First-principles data

DD-r2SCAN predicts that interstitial H next to interstitial N in monoclinic HfO2 (space group P21/c) (net spin 1 μB at charge -1 and 0 μB at charge -2, in a metastable form at charge -2) (remark: one charge is never the lowest (negative U); the same atoms are lower as another defect; such barriers missed their lab check, and real ones can be far lower) has a classical electron trapping barrier from configuration-coordinate potential energy curves, defect charge -1 before capture of 0.31 eV and a Marcus barrier for electron capture in charge state -1 of 0.35 eV.

r²SCAN gives a Sn dopant on a Si site in β-Si₃N₄ (net spin 0 μB at charge 0 and 1 μB at charge -1) (remark: one charge is never the lowest (negative U); the carrier changes its orbital on the way; such barriers missed their lab check, and real ones can be far lower) a classical hole-capture energy barrier from the crossing of the configuration-coordinate curves, initial charge -1 of 2.02 eV.